- MoP4Ta2W (P-6m2, #187): AM05 (remark: doubtful: it includes the strain energy of another functional's geometry) formation energy -0.8 eV/atom
- ordered LuTe0.5S0.5 (R-3m, #166): r2SCAN+rVV10+SOC formation energy -1.8 eV/atom